Calculated properties

rhombohedral ordered AlSb0.5P0.5 (R3m)
functional: DFT-HSE06
calculated lowest direct band-gap energy E_dir: 1.111 eV

orthorhombic titanium molybdenum silicide Ti3MoSi8 (C222), +1% biaxial strain parallel to (001)
functional: r²SCAN+rVV10
mean density of states in a window of roughly ±0.4 eV centred on E_F: 0.294 states/eV per atom

monoclinic GaAlB2N4 (Cm), under biaxial strain of -3% in the (100) plane, other dimensions fixed
functional: DFT-PBEsol
calculated band gap: 3.95 eV

trigonal ordered Si0.5Sn0.5 (P-3m1)
functional: PET-OMAD-S (machine-learned potential)
cell volume per atom: 26.5 A^3/atom